Computed values

Crystal; Symmetry; Case; Theory; Remark; Result
Si4C; Cm; -; GGA-PBEsol; -; density of states N(E) averaged over approximately EF ± 0.4 eV 0.158 states/eV per atom
Ni2PdSb4; C2/m; -; WC; -; "density of states N(E) averaged over approximately EF ± 0.4 eV 0.525 states/eV per atom; alloy formation enthalpy from the C2/m parent compounds Ni₃Sb₄ and Pd₃Sb₄ 10.87 meV atom⁻¹"
BiPd; P63/mmc; neutral Pd vacancy, 32-atom cell; r²SCAN; -; density of states N(E) averaged over approximately EF ± 0.4 eV 0.465 states/eV per atom
Li₃Pb; Fm-3m, no. 225; point defect In_Pb, on 1 of 8 sublattice sites; GGA-PBEsol; -; density of states N(E) averaged over approximately EF ± 0.4 eV 0.321 states/eV per atom
Au₅Sn; R32, no. 155; point defect In_Sn, on 1 of 4 sublattice sites; GGA-PBE; doubtful; density of states N(E) averaged over approximately EF ± 0.4 eV 0.285 states/eV per atom
hexagonal ZrO; P-62m; -; GGA-PBEsol; -; density of states N(E) averaged over approximately EF ± 0.4 eV 0.105 states/eV per atom
SnSi5Ge3C3; Pm; -; LDA; -; density of states N(E) averaged over approximately EF ± 0.4 eV 0.101 states/eV per atom
NaAu2; Fd-3m; Cd substituting for Na, 1 in 8; r²SCAN; -; density of states N(E) averaged over approximately EF ± 0.4 eV 0.243 states/eV per atom